Calculated properties

r2SCAN+SOC predicts that bismuth incorporated on the tungsten sublattice in Mo₄WNb₃ [#123] (1-in-4 replacement) has a near-Fermi-level density of states (DOS, window half-width ≈ 0.4 eV) of 0.653 states/eV per atom. r²SCAN gives CoIr₆Ru₅ [#71] an atomic volume of 14 Å³ per atom. PBEsol predicts that neutral interstitial lithium in BiCoAsO₅ [#2] (supercell size: 32 atoms) has a total magnetic moment per cell of 11 μ_B and a highest spin magnetic moment among all atomic sites of 2.409 μ_B. r²SCAN predicts that the (11-20) ordered MgSe₀.₂₅Te₀.₇₅ surface [#160] (11.2 Å thin film) has an E_surf of 0.4 J/m2.